compound & case & functional & remark & bulk-referenced ionization potential (average of the two surfaces) [eV] \\
\hline
a free-standing (010) film of 3 cation layers cut from monoclinic (P21/c) ZrO2 & bare & r²SCAN+rVV10 & the same calculation in HSE06 missed its lab check; it may have no barrier to the lower form; only metastable; the k-mesh can miss a band edge & 8.16 \\